[r2SCAN ΔSCF on r2SCAN+rVV10 geometries] bare Mo(110), surface Mo atom (bonded to 10 Mo, and to C of the adsorbate; level with the adsorbate-free surface's top heavy atom; one of 3 alike) beside reacted AlMe2(OiPr) (split into C4H10AlO (on Mo) and CH3 (on Mo)), coverage 0.89 per nm² (remark: its lab check passed, but had no case like this; other products may be lower): Fermi-referenced Mo 3d5/2 XPS binding energy calibrated to a single measured peak = 227.75 eV, molybdenum 3d5/2 core-electron binding energy shift (ΔCEBE) from the same level in the substrate = -0.14 eV, Mo 3d5/2 core-level shift excluding final-state screening, relative to the same line of the substrate = 0.00 eV, Mo 3d5/2 XPS shift due to final-state effects, measured from the substrate's own peak = -0.14 eV